Computed values

We ran r²SCAN+rVV10 on I-covered Rh(100) at a coverage of 3.5 I atoms/nm², starting from the clean surface (1.15 nm² cell) (remark: from a provisional projection; its electronic state is in doubt; r2SCAN+rVV10's magnetism here may be an artefact) and found that its mean ICOHP in the starting surface of the rhodium–rhodium back bonds that remain intact, surface Rh subsequently bonded to 1 added I is -1.33 eV and its average back-bond ICOHP to Rh after surface modification (unbroken bonds, surface Rh with 1 added I) is -1.27 eV.